{"formula": "Mg2 O4 V1", "sg": "C2/m", "xc": "HSE06 hybrid DFT", "mean distance from Mg to its 5 nearest neighbours [Å]": 2.016}